Calculated properties

ωB97M-V//ωB97X-D3(BJ) predicts that the gas-phase dissociative electron attachment e⁻ + Ru(PhEt)(C4H6) → Ru(PhEt)⁻ + 1,3-C4H6 (PhEt: ethylbenzene, ligand: butadiene) (remark: not checked against measurements) has a thermochemical threshold at 0 K of 3.17 eV.
B2GP-PLYP-D3(BJ)//ωB97X-D3(BJ) gives the gas-phase dissociative electron attachment e⁻ + SiHFBr2 → SiFBr2⁻ + H (remark: not checked against measurements) a thermochemical threshold at 0 K of 0.89 eV.
B2GP-PLYP-D3(BJ)//ωB97X-D3(BJ) gives the gas-phase electron-impact dissociative ionization SOF + e⁻ → F⁺ + SO + 2e⁻ (remark: not checked against measurements) a thermochemical threshold at 0 K of 20.90 eV.
PBE0-D3(BJ)//ωB97X-D3(BJ) predicts that the gas-phase reaction of Rh(O$_{2}$CH) with a free electron to produce Rh and the O$_{2}$CH⁻ anion (remark: not checked against measurements; a ground state's spin is unsure; an atom's spin-orbit lowering may be too small) has a thermochemical threshold at 0 K of 0.18 eV.